Simulation summary

At the BEEF-vdW level, CrCo2PdN [P4/mmm] shows a volume of 11 Å³ per atom.

According to r²SCAN, Sr2UZnO6 [Fm-3m] has a lowest optical phonon at the zone centre (negative if imaginary) of -172.3 cm⁻¹.